Calculations on BaI5SbSr3 (space group P2/m) with r2SCAN+rVV10 yield a mass that the first step gives off as I of 21.9 %.
With r2SCAN+rVV10, we obtain for tin(IV) iodide (space group P-43m) a mass that the first step gives off as I of 40.5 %.
With r2SCAN+rVV10, we obtain for MgZrI4 (space group P3m1) a mass that the first step gives off as I of 40.7 %.
With r2SCAN+rVV10, we obtain for Cs2Sr4I9 (space group P-1) a mass that the first step gives off as I of 43.3 %.
Calculations on Cs2CaYI6 (space group P-6m2) (species: I, start: crystal) with DFT-r2SCAN yield a mass that the first step gives off as I of 11.0 %.